| formula | symmetry | case | theory | remark | result | experiment |
|---|---|---|---|---|---|---|
| Ge2SeSnTe2 | P-3m1, No. 164 | - | hybrid DFT (HSE06) | - | calculated smallest direct gap 0.212 eV | - |
| AgAuSn8 | C222, No. 21 | - | PET-OMat-S (machine-learned potential) | - | lowest optical phonon at the zone centre (negative if imaginary) 20.74 cm⁻¹ | - |
| As2In2Mg | R-3m, No. 166 | - | DFT (PBE) | - | bulk modulus 47 GPa | - |
| zinc oxide (ZnO) | - | +2% axial strain in the [1-100] direction | PBE+U | - | hole mass (harmonic mean over directions) 0.597 m_e | unstrained ZnO (P63mc): hole mass 0.59 m_e (overall value) |
| CdTeMoO6 | P-421m | -4.5% biaxial strain in the (001) plane, other dimensions held | GLLB-SC | - | calculated smallest direct gap 4.274 eV | unstrained CdTeMoO6 (tetragonal, P-421m): band gap 3.59 eV |
| As3Ga3InP | Amm2, No. 38 | - | DFT (PBEsol) | - | formation energy -0.26 eV/atom | - |
| PbSnSSe | P4/mmm | - | SevenNet-l3i5 (machine-learned potential) | - | formation energy -0.47 eV/atom | - |
| AlGaNP | Pmm2, No. 25 | biaxially strained by +1% in the (001) plane | WC | doubtful | density of states within about 0.2 eV of the Fermi level 0.030 states/eV per atom | - |
| Co3Li4MnO8 | R-3m, No. 166 | - | DFT (PBE) | - | lattice constant a 5.721 Å; lattice constant c 14.09 Å; density 4.835 g/cm³; mean distance to the nearest neighbour 1.986 Å | - |
| MnP-type nickel monosilicide | - | biaxially strained by -1% in the (001) plane | PET-OMat-S (machine-learned potential) | - | energy relative to the unstrained cell 2.023 meV/atom; mean in-plane stress, positive in tension -2.736 GPa | - |
| PtSSe | - | sheet, isotropic in-plane strain of +1.6% | MS2 | doubtful | ionization energy 5.83 eV | - |
| Al3Ir | P-6m2, No. 187 | - | DFT (PBEsol) | - | volume 15.2 Å³/atom | - |